Simulation summary

ordered PtCd0.5Zn0.5 [P4/mmm], Sn_Cd, sublattice concentration 1/8
functional: DFT-PBEsol
unit-cell parameter a: 2.909 Å
unit cell dimension c: 7.267 Å
mean dopant–neighbour distance over the 12 closest atoms: 2.882 Å
change in average atomic volume: 0.321 %